| Crystal | Symmetry | Case | Theory | Remark | Result |
|---|---|---|---|---|---|
| breaking of the Ga-N bond in [Ga(OH)$_3$-NH$_2$]⁻ (a model cluster for GaN under alkaline conditions) by H$_3$PO$_4$ in aqueous solution | - | 1 M etchant, 3 more waters treated explicitly, bond from the metal to the incoming group forms first | PBE0-D3(BJ)/SMD//B3LYP-D4 | this method missed its lab check; the metal has fewer neighbors than in many solids, so may react far more easily than its film; the metal may hold too few waters; ωB97M-V's barriers on metals are below measured ones | free energy of activation ΔG$_{act}$ (25 °C, max. rise from reactants or any prior minimum) 34.9 kJ/mol; per-bond log10 TST rate (rate in s⁻¹) for 1 M etchant at T = 25 °C 6.7 |
| wurtzite aluminum nitride | P6$_3$mc | substitutional Tc on the Al site (TcAl), charge -1, spin 5/2, about C3v symmetry, nucleus: Al with 4 N at 1.84 to 1.90 Å, 3.15 Å from the atom with the most spin, mean of 3 alike | DD-PBE0 on HSE06 geometries | - | ²⁷Al C$_Q$ -2.66 MHz; atomic spin population (Voronoi partitioning) 0.014 electrons |
| a single Ta adatom at a close-packed step of V(110) | - | - | RPBE | the same calculation in r2SCAN+rVV10 missed its lab check on metal adatoms; the adatom is metastable, as it's lower once it enters or rearranges the surface; the program warned about an electronic state | step-foot adsorption energy, E$_{ads}$ = E(slab+atom) − E(slab) − E(atom) -7.007 eV |
| alpha-Al2O3 | R-3c | C on O's site next to Ga on Al's site, charge -1, spin 1/2, about C1 symmetry, nucleus: Al with 5 O at 1.87 to 2.08 Å and 1 C at 1.97 Å, 1.97 Å from the atom with the most spin | DD-PBE0 on HSE06 geometries | - | ²⁷Al C$_Q$ -10.4 MHz; atomic spin population (Voronoi partitioning) 0.040 electrons |
| hydrogen interstitial (H_i) in amorphous In-W oxide with In:W = 5:1 | - | N = 165 atoms, sample 3 | r2SCAN + transition-state theory | a learned potential made the glass; the activation energy is too high, to judge by measurements on In-Ga-Zn oxides | log₁₀ D$_{eff}$ (cm² s⁻¹) at 100 °C, accounting for trapping in charge state -1, with the Fermi level at the conduction-band minimum -17.0; log₁₀ D$_{eff}$ (cm² s⁻¹) at 200 °C, accounting for trapping in charge state -1, with the Fermi level at the conduction-band minimum -13.8; log₁₀ D$_{eff}$ (cm² s⁻¹) at 300 °C, accounting for trapping in charge state -1, with the Fermi level at the conduction-band minimum -11.7; log₁₀ D$_{eff}$ (cm² s⁻¹) at 400 °C, accounting for trapping in charge state -1, with the Fermi level at the conduction-band minimum -10.2 |
| fifth transition state in the aqueous cleavage of the Si-N bond of Si(NH2)F2-NHSiH3 (a cluster model of silicon nitride) by H3PO4 with H3O⁺ | - | 3 further explicit waters, etchant at 1 mol/L, its parts already together, associative path; at this point: Si-N breaks | ωB97M-V/SMD//B3LYP-D4 | - | Si(central)–N(leaving) Wiberg index 0.04; net atomic charge of the silicon centre from intrinsic atomic orbitals 1.97 e; charge of the departing N atom in the intrinsic atomic orbital basis -1.03 e |
| bixbyite indium oxide | - | Al-Zn pair (AlIn–ZnIn), charge 0, spin 1/2, on the In site with 6 O at a mean 2.18 Å and the In site with 6 O at a mean 2.19 Å, about C1 symmetry, nucleus: In with 6 O at 2.12 to 2.24 Å, 2.24 Å from the atom with the most spin | r2SCAN on HSE06 geometries | a lower, rearranged state exists; the isotropic part lacks core polarization | A$_{iso}$(¹¹⁵In) -99.4 MHz; ¹¹⁵In dipolar hyperfine coupling T (A∥ = A$_{iso}$ + 2T) -2.75 MHz |
| clean Al(111) surface | - | surface Al atom (bonded to 6 Al, and to F of the adsorbate; 0.3 Å above the adsorbate-free surface's top heavy atom) beside reacted SF6 (split into F3S (with no bond to the surface) and 3 × F (on Al)), θ = 0.91 nm⁻² | PBEsol ΔSCF on r2SCAN+rVV10 geometries | its lab check passed, but had no case like this; other products may be lower | Al 2p3/2 BE (vs. E$_F$, one-point calibration to experiment) 72.91 eV; Al 2p3/2 chemical shift referenced to the substrate's own Al 2p3/2 line 0.27 eV |
| ZrO$_2$ (Pca2₁) doped with Sn at 6.25% of the cation sublattice | - | ε$_{biax}$ = 0%, (111) film, one Zr$_{30}$Sn$_2$O$_{64}$ SQS, monodomain, axes: 1 long, 3 along P (P = 0 in fluorite) | r2SCAN+rVV10 | not checked against measurements | elastic constant C$_{11}$ 334 GPa; elastic constant C$_{22}$ 378 GPa; elastic constant C$_{33}$ 365 GPa; elastic constant C$_{23}$ 118 GPa; elastic constant C$_{13}$ 88 GPa; elastic constant C$_{12}$ 128 GPa |
| zinc blende SiGe | - | Sb-vacancy pair (SbSi–VSi), ordered compound, not a random alloy, M$_{tot}$(q = 0) = 1 μB, M$_{tot}$(q = -1) = 2 μB | HSE06 + one-dimensional multiphonon theory | the same atoms are lower as another defect; the spin is unsure; from an extrapolated curve; other routes probably dominate; such values missed their lab check badly, and real capture can be far faster | hole capture cross-section σ$_p$ at 450 K via direct multiphonon emission, defect charge q = -1 before capture 8e-17 cm²; C$_p$ (300 K, direct multiphonon capture, defect charge q = -1 before capture) 4.6e-11 cm³/s; E$_a$(σ$_p$) near 300 K, q = -1 before capture 0.26 eV |
| gas-phase protolysis Ta((CH3)3CN)(N(CH3)2)3 + H2O2 → Ta((CH3)3CN)(N(CH3)2)2(OOH) + HN(CH3)2 | - | - | PW6B95-D3(BJ)//ωB97X-D3(BJ) | the same calculation in ωB97M-V missed its lab check on transition metals' reaction enthalpies | ΔH$_{rxn}$ at 298 K -64.9 kJ/mol |
| SiH$_3$CH$_3$ adsorbed on a CoSi$_2$(111) slab, Si-terminated and precovered with 4.0 Cp per nm² | - | simulation cell of 1.49 nm² in the surface plane | rev-vdW-DF2 | this method missed its lab check on clean surfaces; the layer has a lower arrangement that the search missed; the clean surface's cell may differ in width | coverage-induced change in adsorption energy from the clean surface (positive if weaker) -0.07 eV |
| HZO | Pc | F-Sc pair (FO–ScHf), ordered phase of the alloy, minimum-energy defect configuration at each q | HSE06 hybrid DFT | it may have changed its form; not checked against measurements | strain-induced shift in formation energy under -2% in-plane biaxial strain on (001), q = -2, E$_F$ = E$_{VBM}$ -97 meV |
| amorphous In-Ga-Zn oxide (In:Ga:Zn = 2:1:3) | - | Zn atom (bonded to 4 O; 3.04 Å from the defect) at an O vacancy holding one H (charge +1; as H on metal; the missing O was bonded to 2 In and 1 Ga; nearest metals In at 2.1 Å, In at 2.3 Å, Ga at 2.7 Å, Zn at 3.0 Å and Ga at 3.2 Å) | HSE06 on r2SCAN geometries | such values missed their lab check; a learned potential made the glass; includes a lasting rearrangement of the glass | ⁶⁷Zn quadrupolar coupling constant C_Q 24.5 MHz |
| F_i in a-In-Ga-Zn-O (In:Ga:Zn = 2:1:2) | - | - | DD-PBE0 | a learned potential made the glass; not checked against measurements; a lower hop is often missed; one hop doesn't show how mobile it is | σ$_{site}$ of the lowest single-jump barrier for F migration, charge -1 0.44 eV |
| bare tetragonal SrTiO3(001), TiO2-ended | - | ordered monolayer of the thiol C10H5F17S (R-SH → RS* + H*, R = 1H,1H,2H,2H-perfluorodecyl, H* on a surface anion), 3.3 molecules per nm², 1 per cell | rev-vdW-DF2 | this kind of calculation missed its lab check; such changes were mostly too negative | work function change upon coating (vacuum level shift, no band bending) 1.19 eV |
| AlH$_3$Cl* → AlH$_3$* + Cl* on Al/Ru-terminated RuAl(110) | - | - | harmonic transition-state theory on RPBE//rev-vdW-DF2 | the saddle is mainly another motion than the bond's breaking | log10 of the forward rate constant in s⁻¹ at 200 °C 10.8; log10 of the forward rate constant in s⁻¹ at 300 °C 11.1; log10 of the forward rate constant in s⁻¹ at 400 °C 11.4; log10 of the backward rate constant in site⁻¹ s⁻¹ at 300 °C and unit coverages 10.2 |
| reaction Al(CH3CH(CH2)CH3)3* → Al(CH3CH(CH2)CH3)2* + CH3CH(CH2)CH3* on Al-terminated θ-CuAl2(001) precovered with 1.1 iPr-amd per nm² | - | 1.83 nm² cell, iPr-amd: N,N'-diisopropylacetamidinate | harmonic transition-state theory on r2SCAN+rVV10//rev-vdW-DF2 | the same calculation in rev-vdW-DF2 missed its lab check on clean surfaces' barriers; an adsorbed state may be short-lived; the layer rearranges into a higher form than its reference, and a lower one may exist; the barrier may be far too high, as the top wasn't joined to the reactant; no saddle, as the path falls straight to the products; may be too fast, as any rise to the separated fragments isn't counted | log10 of the forward rate constant in s⁻¹ at 200 °C 6.8; log10 of the forward rate constant in s⁻¹ at 300 °C 7.5; log10 of the forward rate constant in s⁻¹ at 400 °C 7.9 |
| Mn substitution for Al at the Al-terminated θ-CuAl$_2$(001) ∥ Ta-terminated WC-type TaN(0001) CSL interface | - | 1 solute per 1.08 nm², 3:15 surface unit cell match, twist angle 15°, TaN strain 0.1% and -3.7% | DFT (PBEsol) | the same calculation in r2SCAN missed its lab check; an idealized interface, with no sites tried inside the TaN; the fracture surfaces are metastable; the conductor would break within itself first | solute-induced change in the work of separation per solute atom in the Rice-Wang model, solute on the CuAl$_2$ side after fracture (negative = embrittling) -1.50 eV |
| W/o-HfO$_2$/W stack in short circuit ((001)-oriented Pca2_1 film, (110)-oriented metal) | - | 8 cation planes thick, bcc W strained to fit the film, abrupt single-domain model, polarization counted from cubic fluorite, with 1 O added for each outermost cation at its top interface, polarized away from the top interface | PBEsol on r2SCAN+rVV10 geometries | not checked against measurements | top-contact Schottky barrier for electrons minus that of the stoichiometric contact 0.20 eV |
| hafnium oxide | Pca2$_1$ | N-H pair (N$_{O}$–H$_{i}$), charge -1, spin 1/2, on the O site with 3 Hf at a mean 2.10 Å, about C1 symmetry, nucleus: Hf with 7 O at 2.06 to 2.22 Å, 3.54 Å from the atom with the most spin | DD-PBE0 on HSE06 geometries | this charge is never the stable one; the electron may be partly the host's own | atomic spin population (Voronoi partitioning) 0.022 electrons |
| rutile TiO2 with 1 In for Ti and 1 Ta for Ti in 16 formula units | - | lowest arrangement found, stress-free, space group Cm, the ideal rutile cell's axes a ≤ b, single domain at 0 K and fixed strain | DFT (PBEsol) | the same calculation in r2SCAN+rVV10 missed its lab check; the rutile cell can't hold a distortion that may lower it; functionals disagree on how polar it is; the cell is polar, so this may be a frozen ferroelectric's response; undoped rutile TiO2 comes out much too soft | secant permittivity along b between ±1 MV/cm 241; induced polarisation along the b axis at 1 MV/cm, in the stiffer sense 21.06 μC/cm²; stored energy density at 1 MV/cm along the b axis for the stiffer field polarity 8.99 J/cm³; field-induced polarization at 1 MV/cm along b in the softer sense 21.46 μC/cm²; stored energy density ∫E dP from 0 to 1 MV/cm along b, on the softer side of the P–E curve 9.24 J/cm³ |
| bare Ta(110) | - | ordered monolayer of the carboxylic acid C12H24O3 (R-COOH → RCOO* + ½ H2, R = 11-hydroxyundecyl), 3.72 molecules per nm², 2 per cell | r2SCAN+rVV10 on rev-vdW-DF2 geometries | this kind of calculation missed its lab check; such changes were mostly too negative; a carboxylate has bent over, and binds through its carbon too | work function shift ΔΦ on coating -1.24 eV |
| Zn replacing Hf near the interface of an amorphous HfO$_2$ layer on amorphous InGaZnO$_4$ | - | 2.6 Å inside a-HfO$_2$ from interface #2, 6 oxygen neighbours, Fermi level at the amorphous InGaZnO$_4$ VBM, relative to bulk hcp Zn and hcp Hf | r2SCAN meta-GGA | one site in one model; includes a wider rearrangement of the stack; not checked against measurements | E$_{form}$(q = 0) 9.26 eV |